- thermal atomic layer deposition of Rh on Rh(211) from Rh(acac)(CO)₂ and CH₃OH, with the metal precursor dosed first, doses: 10 Pa for 2 s then 100 Pa for 10 s, with 5 s purges, acac: acetylacetonate: a mean-field microkinetic model on RPBE//rev-vdW-DF2 (worse than guessing on published processes) (remark: this model missed its lab check; every site acts as a step edge in the model; the precursor already loosens a ligand as it lands; the model has no sink for the precursor's carbon, so any that stays limits growth; saturation is unsure, as dense layers rebuild the surface; no growth of Rh, with solid C favoured; that may be false, as this functional puts deposition too far uphill) net Rh deposition per ALD cycle at 100 °C 0.00 atoms/nm², net Rh deposition per ALD cycle at 200 °C 0.00 atoms/nm², net Rh deposition per ALD cycle at 300 °C 0.00 atoms/nm², net Rh deposition per ALD cycle at 400 °C 0.00 atoms/nm²